With RPBE, we obtain for a N-on-C substitution (site 2 of 5) in silicon carbide (SiC) (P3m1, #156) (1 in 20) (remark: doubtful) a total spin magnetic moment of the cell of 0.050 μB and a maximum spin magnetic moment on a single atom of 0.006 μB.
Calculations on the FeSi-type cobalt monogermanide(001) surface (7.0 Å film) with PET-OMat-S (machine-learned potential) yield a surface energy of 1.26 J m⁻².
With r2SCAN meta-GGA, we obtain for the AlO₆ScY₂(11-20) surface (P-6m2, #187) (5.3 Å film) a surface energy of 1.32 J m⁻².
Calculations on Cd₄S₃Te₃Zn₂ (C2, #5) with PET-MAD-S 1.6+D3(BJ) (machine-learned potential) yield an atomic volume of 27.3 Å3/atom.
With DFT (PBE), we obtain for a neutral Mg-on-Zn antisite in Cd₂MgSe₄Zn (I-4, #82) (32-atom cell, from the pure elements) a defect formation energy of -1.10 eV.
Calculations on NiAs-type nickel bismuthide with MACE-MPA-0 (machine-learned potential) yield an atomic volume of 19.9 Å3/atom.
Calculations on a Co-on-Cu substitution in chalcopyrite copper indium sulfide (1 in 8) with DFT (PBEsol) yield a substitutional energy of 0.90 eV.
With DFT-LDA, we obtain for the CdO₂Zn(010) surface (Cm, #8) (6.8 Å film) an IP of 6.16 eV.